When a (1 1 0)-oriented Sr₂SnO₄ surface (space group Cmce) (thickness t = 10.4 Å) is calculated with r2SCAN+D3(BJ), the surface energy γ is 1.54 J/m².
When the (11-20) surface of SnGe3S2Se2 (space group R3m) (9.8 Å film) is calculated with DFT (LDA), the surface energy γ is 0.46 J/m².
When the (010) surface of K2Li2HfSe4 (space group C2/m) (8.0 Å film) is calculated with hybrid DFT (HSE06), the surface energy γ is 0.40 J/m².
We ran hybrid DFT (HSE06) on the (101) surface of Ta4FePt (space group P4/mcc) (3.9 Å film) (remark: doubtful: it includes the strain energy of another functional's geometry) and found that its surface energy γ is 2.76 J/m².
When a (1 0 0)-oriented InGa₄As₂Sb₃ surface (space group I4̄m2) (thickness t = 6.4 Å) is calculated with HISS (remark: doubtful: it includes the strain energy of another functional's geometry), the surface energy γ is 0.62 J/m².
We ran PET-MAD-S 1.6 (machine-learned potential) on the (010) surface of NaLiTe (space group Pnma) (9.1 Å film) and found that its surface energy γ is 0.44 J/m².
When the (11-20) surface of InSnBi (space group P3m1) (3.4 Å film) is calculated with TM (remark: doubtful: it includes the strain energy of another functional's geometry), the surface energy γ is 0.56 J/m².
When a (0 0 1)-oriented CoNi surface (space group C2/m) (thickness t = 15.1 Å) is calculated with mBEEF (remark: doubtful: it includes the strain energy of another functional's geometry), the surface energy γ is 2.04 J/m².
When a (112̄0)-oriented MgLaPdAg surface (space group R3m) (thickness t = 4.6 Å) is calculated with DFT (PBEsol), the surface energy γ is 1.01 J/m².
We ran SevenNet-l3i5 (machine-learned potential) on a (1 1 0)-oriented VMnFeCo surface (space group F4̄3m) (thickness t = 8.0 Å) and found that its surface energy γ is 2.39 J/m².
When the (10-10) surface of Hf3Ti3Ge2Si (space group P-62m) (12.1 Å film) is calculated with r2SCAN+SOC, the surface energy γ is 2.35 J/m².
When a (112̄0)-oriented La₂Rh surface (space group R3̄m) (thickness t = 6.4 Å) is calculated with DFT (PBEsol), the surface energy γ is 1.00 J/m².
We ran DFT (PBEsol) on a (1 0 0)-oriented perovskite CaNbO₃ surface (thickness t = 5.6 Å) and found that its surface energy γ is 1.29 J/m².
We ran DFT (r2SCAN) on a (112̄0)-oriented HfZr₂TiN₄ surface (space group P3m1) (thickness t = 6.2 Å) and found that its surface energy γ is 2.49 J/m².
We ran hybrid DFT (HSE06) on the (010) surface of La3In2Ga2 (space group C2/m) (4.1 Å film) (remark: doubtful: it includes the strain energy of another functional's geometry) and found that its surface energy γ is 0.96 J/m².
When a (1 0 1)-oriented Mn₈Co surface (space group I4/mmm) (thickness t = 9.4 Å) is calculated with DFT (PBEsol) (remark: doubtful), the surface energy γ is 3.42 J/m².
When a (0 0 1)-oriented Ti₅TaRu₆ surface (space group Immm) (thickness t = 6.5 Å) is calculated with PET-OMat-S (machine-learned potential), the surface energy γ is 2.45 J/m².
We ran TM on a (0 0 1)-oriented wolframite-type GaNbO₄ surface (thickness t = 12.4 Å) (remark: doubtful: it includes the strain energy of another functional's geometry) and found that its surface energy γ is 1.48 J/m².
When a (112̄0)-oriented SrPdTe surface (space group P6̄m2) (thickness t = 4.6 Å) is calculated with PET-MAD-S 1.6 (machine-learned potential), the surface energy γ is 0.72 J/m².
When the (100) surface of LaPt2Zn2 (space group I4/mmm) (6.0 Å film) is calculated with DFT (r2SCAN), the surface energy γ is 1.27 J/m².
When a (0001)-oriented CoNi₂ surface (space group P3̄m1) (thickness t = 18.0 Å) is calculated with r2SCAN-L (remark: doubtful: it includes the strain energy of another functional's geometry), the surface energy γ is 1.83 J/m².
When a (1 1 0)-oriented L21 ThAu₂In surface (thickness t = 12.5 Å) is calculated with r2SCAN+SOC (remark: doubtful: it includes the strain energy of another functional's geometry), the surface energy γ is 1.07 J/m².
We ran DFT (PBEsol) on a (112̄0)-oriented Ga₅PAs₃Sb surface (space group R3m) (thickness t = 8.1 Å) and found that its surface energy γ is 0.61 J/m².
We ran hybrid DFT (HSE06) on a (112̄0)-oriented Ni₂Au₃CuSn₆ surface (space group P3̄1m) (thickness t = 10.7 Å) (remark: doubtful: it includes the strain energy of another functional's geometry) and found that its surface energy γ is 0.89 J/m².